Computed values

crystal; space group; system; theory; remark; result; lab value
Ca2CoPd2Si(001) slab; #12; spin-unpolarized; DFT (PBEsol); -; vacuum work function 2.7 eV; -
Cr2LuMo5O12; #146; -; r²SCAN+U; -; average volume per atom 12 A^3/atom; -
zincblende cadmium oxide; -; -; r²SCAN+rVV10; -; formation energy -1.2 eV per atom; CdO (monteponite, Fm-3m): formation enthalpy -258.2 kJ/mol
CoSnGe; Pc; -; r2SCAN meta-GGA; -; "ρ_calc 7.69 g/cm³; formation energy ΔEcp relative to the most competing phases 99 meV/atom; atomization energy per atom 3.93 eV per atom; electronic density of states at the Fermi level N(EF) 0.32 per eV per atom"; -
S8TaZr3; #166; -; the RPA on a reaction (on r²SCAN's orbitals, with some energies from r²SCAN+rVV10); from its rivals; RPA average voltage vs. Li down to 0.05 V 1.14 V; -
MnFeB2; Amm2; (111) surface; r2SCAN meta-GGA; -; γ_surf 2.3 J/m^2; -
La2Er2Mg2InAl; P4mm; -; r2SCAN meta-GGA; -; average volume per atom 27 A^3/atom; -
In2O6RuSr; #173; -; r2SCAN meta-GGA; -; "ρ_calc 6.47 g/cm³; formation energy ΔEcp relative to the most competing phases 83 meV/atom; atomization energy per atom 4.86 eV per atom"; -
BN6P3; #5; -; r2SCAN meta-GGA; -; net magnetic moment μ 0.0 μ_B/atom; -
YBiIrO5; P-1; -; r²SCAN+rVV10; -; "ρ_calc 9.09 g/cm³; formation energy ΔEcp relative to the most competing phases 59 meV/atom; atomization energy per atom 5.57 eV per atom; electronic density of states at the Fermi level N(EF) 0.16 per eV per atom"; -
BiCu2InTe4; #1; -; r²SCAN+rVV10; -; net magnetic moment μ 0.0 μ_B/atom; -
N2O5Zr; #2; -; HSE06+D3; -; average volume per atom 15 A^3/atom; -